{"formula": "CAN-type GaPO4 at 333 K and 8 bar", "case": "10% CF4 in N2, emptied to 0.02 bar", "xc": "VASP (rev-vdW-DF2)", "working capacity [mmol/g]": 0.441}